Calculated properties

Compound  Space group  Method  m_h* (harmonic average over directions) [m₀]  Median photon energy hν for optical transitions [eV]
AgHgS  Ima2  TPSS  0.974  3.360